First-principles data

When diffusion of Cl along the (10-11)[1-210] symmetric tilt GB in hcp Ru is calculated with PBEsol (remark: the same calculation in r2SCAN missed its lab check), the E_segr vs the solute in its ground-state site in bulk Ru (<0 = bound) is -0.72 eV.